| Formula | System | Theory | Remark | ¹⁷O quadrupole coupling C_Q (eQV_zz/h) [MHz] |
|---|---|---|---|---|
| a-InGaZnO4 cooled at a rate of 270 × 10¹² K/s | O atom (bonded to 2 In and 1 Ga; to 3 In and 1 Ga without the defect; 2.19 Å from the defect) at an O vacancy (charge 0; the missing O was bonded to 2 In and 1 Ga; nearest metals Ga at 1.1 Å, In at 2.0 Å, In at 3.0 Å, Zn at 3.2 Å and In at 3.6 Å) | LAK on r2SCAN geometries | such values missed their lab check; a learned potential made the glass; includes a lasting rearrangement of the glass | 4.32 |